DFT results

When Mn3NPt [No. 166] (+3% biaxial strain in the (10-10) plane) is calculated with DFT-PBEsol, the DOS near E_F (about ±0.4 eV) is 1.103 states/eV per atom, the maximum site-projected spin moment is 2.483 μB and the mean in-plane stress σ_∥ (positive = tensile) is 7.270 GPa.

When B2Fe3Ni [No. 63] (+2% biaxial strain in the (001) plane) is calculated with rSCAN, the DOS near E_F (about ±0.4 eV) is 0.490 states/eV per atom, the spin polarization P close to the Fermi level is -42.00 % and the maximum site-projected spin moment is 2.600 μB.